Simulation summary

trigonal Cu2Se2Sr (P-3m1, #164); r2SCAN; mean atoms-in-molecules (AIM) basin volume for Sr: 18.3 Å^3; mean atoms-in-molecules (AIM) basin volume for Cu: 15.1 Å^3; mean atoms-in-molecules (AIM) basin volume for Se: 28.3 Å^3
MoSi2-type AlAu2; r2SCAN; absorption cross section per unit volume of a small sphere in water from 400 to 700 nm: 15 μm²/μm³; absorption cross section per unit volume of a small sphere in water from 700 to 1350 nm: 4.5 μm²/μm³
hexagonal AgAuNi2O4 (P-6m2, #187); r2SCAN+U; mean atoms-in-molecules (AIM) basin volume for Ag: 17.2 Å^3; mean atoms-in-molecules (AIM) basin volume for Ni: 7.8 Å^3; mean atoms-in-molecules (AIM) basin volume for Au: 17.8 Å^3; mean atoms-in-molecules (AIM) basin volume for O: 10.4 Å^3
tetragonal CCaCr (P4/nmm, #129); r2SCAN+rVV10; absolute value of the nuclear quadrupole coupling constant of chromium: 3.11 MHz; position of the highest-frequency peak in the chromium NQR spectrum: 1.55 MHz; EFG tensor eigenvalue V_zz for C: 0.65 ×10²¹ V/m²; electric field gradient asymmetry η at the carbon nucleus: 0.00
monoclinic BiMo2S2 (P21/m, #11); r2SCAN; average interband dielectric loss factor ε″ over the 800–2500 nm band: 9.6
Y3GaS (Cmcm); r2SCAN+rVV10; absolute value of the nuclear quadrupole coupling constant of sulfur: 2.98 MHz; position of the highest-frequency peak in the sulfur NQR spectrum: 1.59 MHz
orthorhombic Cu2LaSn (Pmmn, #59); r2SCAN; d_NN(Cu–Cu): 2.66 Å; nearest-neighbour bond length d(Cu–Sn): 2.66 Å; nearest-neighbour bond length d(La–Cu): 3.06 Å
Sc2Co3Zn (R-3m); r2SCAN; net magnetization: 0.51 T; spin polarization at the Fermi level: 5 %
monoclinic F4Ge2O (Cc, #9); r2SCAN+rVV10 (remark: elastically unstable); theoretical density: 3.45 g/cc
tetragonal AcNaO8Te2 (I-4, #82); r2SCAN shifted to the HSE06 gap; direct optical absorption onset E_onset at 1 μm⁻¹: 4.32 eV; calculated onset energy in excess of the band gap E_g: 0.03 eV; direct optical absorption onset E_onset at 10 μm⁻¹: 4.83 eV; α at 589 nm (direct transitions only): 0.00 per μm; η_max of an ideal 0.5 μm thick solar cell (direct transitions only): 0.0 %
monoclinic Ag2Au6Sn (C2/m, #12); r2SCAN; absorption cross section per unit volume of a small sphere in water from 400 to 700 nm: 22 μm²/μm³; absorption cross section per unit volume of a small sphere in water from 700 to 1350 nm: 2.9 μm²/μm³
orthorhombic La5Mg6Y (Cmmm, #65); r2SCAN; elastic tensor component C11: 74.8 GPa; elastic tensor component C12: 2.2 GPa; elastic tensor component C13: 29.5 GPa; elastic tensor component C22: 72.7 GPa; elastic tensor component C23: 29.9 GPa; elastic tensor component C33: 46.3 GPa